Computed values

At the r2SCAN+rVV10 level, an isolated slab with 6 metal-atom layers built from bulk ferroelectric Pca21 Hf0.5Zr0.5O2 in the (001) orientation (c as polar axis, alternating Hf and Zr planes, 1×2 cell, positive face terminated by 2 OH⁻ and negative face by 2 H⁺, 1 Ba for Hf with 1 O vacancy per cell of 53 Å², dopants in the outermost cation layer on the negative side) (remark: not checked against measurements) shows an incorporation energy per Ba dopant from rocksalt BaO, with monoclinic HfO2 as by-product of -2.094 eV per Ba.